Simulation summary

Q: What does PBEsol give for ordered Nb0.5Ta0.5W [Immm]?
A: The density of states within about 0.4 eV of the Fermi energy is 0.738 states/eV per atom, the Voigt–Reuss–Hill shear modulus is 81.17 GPa, the Hill-averaged Young's modulus is 220.2 GPa, the ν_VRH is 0.357, the longitudinal wave speed cL in a polycrystal is 4.746 km/s and the polycrystalline transverse sound velocity is 2.240 km/s.

Task: estimate the r2SCAN result for a neutral missing Ga atom (VGa) (5-fold site) in Ga3AuBa2Ge4 [P-4m2] (40 atoms/cell).
Answer: density of states within about 0.4 eV of the Fermi energy 0.331 states/eV per atom

Task: estimate the LDA result for Sn replacing Ga (SnGa) in GaHf2C [R3m] (substitution level 1/7).
Answer: density of states within about 0.4 eV of the Fermi energy 0.339 states/eV per atom

Q: What does MS-PBEl give for a neutral O interstitial in InAl5N5P [P3m1] (48-atom cell)?
A: The density of states within about 0.4 eV of the Fermi energy is 0.043 states/eV per atom.